At the r²SCAN+rVV10 level, Nd<sub>2</sub>RuAl<sub>3</sub> (space group P6<sub>3</sub>/mmc, no. 194) shows a bulk modulus of 96 GPa.